At the r2SCAN0 level, LiLuF4 [I41/a] shows a mean atomic volume of 11 Å³ per atom.